DFT results

* Lu2Pd2Pb [P4/mbm]: r²SCAN (remark: has imaginary modes; without LO-TO splitting) ω_max(Γ) 170 cm⁻¹
* Mo2GaC MAX phase: r²SCAN ρ_a(300 K) 25 uOhm cm, ρ (I ∥ c) at room temperature 74 uOhm cm
* Ba2GeTe4 [Ama2]: r2SCAN+rVV10 and r2SCAN (remark: signs depend on the cell's orientation) d15 -42.5 pC/N, d24 16.9 pC/N, d31 -21.3 pC/N, d32 2.3 pC/N, d33 14.7 pC/N
* FeB2O4 [P-1]: r2SCAN+U specific heat capacity at constant volume c_V (T = 298 K) 0.678 kJ/(kg K)
* Zn2GeAs4 [Pnma], at 300 K: r²SCAN lattice thermal conductivity along the a axis within a single 100 nm grain 2.1 W/m-K, phonon thermal conductivity in the b direction inside one 100 nm grain 3.0 W/m-K, intragranular κ_lat along the c axis (grain size 100 nm) 2.6 W/m-K
* ZnS2 [Pa-3], holes: HSE06 with spin–orbit coupling Seebeck coefficient (1e+18 cm⁻³ doping, 900 K) 689 μV/K, Seebeck coefficient (1e+19 cm⁻³ doping, 900 K) 490 μV/K, Seebeck coefficient (1e+20 cm⁻³ doping, 900 K) 295 μV/K, Seebeck coefficient (1e+21 cm⁻³ doping, 900 K) 120 μV/K
* CaSO3 [P21/c], at 600 K: r²SCAN third-order anharmonic force in classically sampled thermal configurations as a percent of the harmonic force 20, percentage contribution of four-phonon processes to the scattering of heat-carrying phonons 21, coherence contribution to lattice thermal conductivity in percent 29
* PNF2 [Cmc21]: r²SCAN powder SHG coefficient 0.91 pm/V, d_max for E(2ω) ∥ E(ω) 2.15 pm/V, nonlinear optical Miller delta δ_M 0.425 pm/V